First-principles data

Within PET-OMAD-S (machine-learned potential), wurtzite-stannite Cu2HgGeS4 (Pmn2_1, no. 31) is found to have a ΔHf of -0.34 eV atom⁻¹.

BaCa4Cd (P4/mmm, no. 123) was studied in DFT (LDA), where its density of states N(E) averaged over approximately EF ± 0.2 eV equals 1.140 states/eV per atom.